First-principles data

When a V_N–H pair near the SiO2/GaN(1-100) heterointerface (0.5 Å deep in GaN, measured from interface 1) is calculated with TASK (remark: one site in one model; includes a wider rearrangement of the stack; its depth differs with its charge; the same calculation in HSE06 missed its lab check), the transition level above valence band of GaN (+2/+1) is 1.92 eV and the transition level above valence band of GaN (+1/0) is 1.52 eV.